## amorphous Ga-Zn oxide (Ga:Zn = 1:1), Ga atom (bonded to 4 O; 3.07 Å from the defect) at interstitial H (charge -1; as H on metal; nearest metals Zn at 1.6 Å, Zn at 1.8 Å, Ga at 3.1 Å, Ga at 3.1 Å and Zn at 3.3 Å)
r2SCAN results
remark: not checked against measurements; a learned potential made the glass; usually not the lowest form at this charge; without the cell's charged background, about 0.2 eV higher per unit of positive charge; with the core hole its sign may differ
initial-state ΔBE(Ga 1s) vs. the Ga mean in the defect-free film: 0.14 eV
initial-state chemical shift of the Ga 1s XPS binding energy from the same atom's defect-free value: 0.01 eV

## amorphous In-Ga-Zn-O (In:Ga:Zn = 2:3:1), Ga atom (neighbours O at 1.76, 1.76 and 1.79 Å; nearest metal Zn at 2.90 Å; 2.37 Å from the defect) at an O vacancy (charge +2; the missing O was bonded to 2 In and 2 Ga; nearest metals Ga at 2.4 Å, In at 2.5 Å, Ga at 2.6 Å, In at 2.9 Å and In at 3.6 Å)
r2SCAN results
remark: not checked against measurements; a learned potential made the glass; without the cell's charged background, about 0.2 eV higher per unit of positive charge; with the core hole its sign may differ
initial-state ΔBE(Ga 1s) vs. the Ga mean in the defect-free film: 0.76 eV
initial-state chemical shift of the Ga 1s XPS binding energy from the same atom's defect-free value: 1.19 eV

## amorphous In-Ga mixed oxide with a molar In-to-Ga ratio of 1:2, Ga atom (bonded to 4 O; 2.59 Å from the defect) at interstitial H (charge -1; as a hydroxyl; nearest metals In at 2.5 Å, In at 2.5 Å, Ga at 2.5 Å, Ga at 2.6 Å and In at 2.6 Å)
r2SCAN results
remark: not checked against measurements; a learned potential made the glass; metals trap two of the electrons, and in HSE06 such forms are almost never as stable as charge +1; without the cell's charged background, about 0.2 eV higher per unit of positive charge; with the core hole its sign may differ
initial-state ΔBE(Ga 1s) vs. the Ga mean in the defect-free film: -0.08 eV
initial-state chemical shift of the Ga 1s XPS binding energy from the same atom's defect-free value: 0.32 eV

## amorphous Ga-Zn mixed oxide with a molar Ga-to-Zn ratio of 5:1, Ga atom (bonded to 5 O; 3.26 Å from the defect) at an O vacancy with one H 2.4 Å away (charge -1; as H on metal; the missing O was bonded to 2 Ga and 1 Zn; the metals nearest to the vacant site are Ga at 1.5 Å, Zn at 1.7 Å, Ga at 2.1 Å, Ga at 2.6 Å and Ga at 2.9 Å)
r2SCAN results
remark: not checked against measurements; a learned potential made the glass; metals trap two of the electrons; without the cell's charged background, about 0.2 eV higher per unit of positive charge; with the core hole its sign may differ
initial-state ΔBE(Ga 1s) vs. the Ga mean in the defect-free film: 0.15 eV
initial-state chemical shift of the Ga 1s XPS binding energy from the same atom's defect-free value: 0.06 eV